Task: estimate the LAK on r²SCAN geometries result for an O atom (bonded to 2 Ga and 1 Zn at 1.87 to 1.94 Å) in low-density amorphous structure of InGaZnO4 at 5.53 grams per cubic centimetre (no defects, quench #4) (remark: such values missed their lab check; a learned potential made the glass).
Answer: ¹⁷O QCC (C_Q) 5.04 MHz

Task: estimate the HSE06 on r²SCAN geometries result for an O atom (bonded to 3 In; 3.63 Å from the defect) at interstitial H (charge +1; as a hydroxyl; nearest metals Zn at 2.3 Å, Zn at 2.3 Å, In at 2.6 Å, Ga at 2.8 Å and In at 3.0 Å) in amorphous In-Ga-Zn-O (In:Ga:Zn = 2:1:1) (remark: such values missed their lab check; a learned potential made the glass).
Answer: ¹⁷O QCC (C_Q) 5.14 MHz